Formula & Case & Theory & Remark & Result \\
\hline
zincblende Si$_{0.5}$Ge$_{0.5}$ & substitutional Mn impurity at the Si site, an ordered alloy, charge -1, spin 2, about Cs symmetry, nucleus: Mn with 4 Ge at 2.46 to 2.52 Å, part of the defect and with the most spin & PBEsol on HSE06 geometries & may be spin-contaminated & atomic spin population (Voronoi partitioning) 3.909 electrons \\
gas-phase dissociative ionization e⁻ + Hf(GeH3)(NMe2)3 → Hf(NMe2)3 + GeH3⁺ + 2 e⁻ & - & ωB97M-V//ωB97X-D3(BJ) & not checked against measurements & thermochemical threshold at 0 K 11.09 eV \\
a-InGaZnO (In:Ga:Zn = 1:4:1) & O atom (bonded to 3 Ga; 2.53 Å from the defect) at interstitial H (charge -1; as H on metal; nearest metals Zn at 1.6 Å, Ga at 1.8 Å, Ga at 2.4 Å, Ga at 2.8 Å and Ga at 2.9 Å) & r2SCAN & not checked against measurements; a learned potential made the glass; usually not the lowest form at this charge; includes a lasting rearrangement of the glass; without the cell's charged background, about 0.2 eV higher per unit of positive charge; with the core hole its sign may differ & initial-state contribution to the O 1s binding energy shift from the average over O atoms in the defect-free film 0.03 eV; initial-state contribution to the O 1s binding energy shift, referenced to the same atom with no defect present -0.28 eV \\
M-phase (P21/c) ZrO$_2$ (111) film with 3 layers of metal ions and vacuum on both sides & 4 O removed per 49 Å² of each surface, with 2 F added in place of each & one-shot HSE06 on r2SCAN+rVV10 orbitals and geometries & not checked against measurements & IP − IP_bare (each from the bulk valence band edge and averaged over both faces) 2.63 eV \\